First-principles data

- Cl-passivated 2×1 Si(100) surface with each dimer atom capped by a single Cl, one impact of a neutral 50 eV Ar atom, incident along the normal, on a line that passes 0.51 Å from Cl 1.9 Å above the top and 0.27 Å from Si at the top, slab at 0 K, depths below the host's highest atom, negative above it: r2SCAN molecular dynamics (remark: one trajectory, not a mean) increase in potential energy at t = 376 fs 20.75 eV
- clean (110) surface of tungsten, one impact of a neutral 50 eV Ar atom, target at 0 K, bombarded at normal incidence, line of incidence 0.87 Å from W in the surface plane and 0.84 Å from W 2.1 Å beneath it, depth zero at the highest host atom, negative on the vacuum side: r2SCAN molecular dynamics (remark: one trajectory, not a mean) increase in potential energy at t = 24 fs 27.18 eV, increase in potential energy at t = 30.2 fs 13.83 eV, increase in potential energy at t = 44.3 fs 10.47 eV, increase in potential energy at t = 56.2 fs 10.69 eV, increase in potential energy at t = 62 fs 10.86 eV, increase in potential energy at t = 73.5 fs 12.29 eV